Simulation summary

- Mg2Pt4Al3 in Cmce, no spin: r2SCAN meta-GGA mass density 10.28 g cm⁻³, energy of cohesion 5.06 eV atom⁻¹, electronic density of states at the Fermi level N(E_F) 0.317 per eV per atom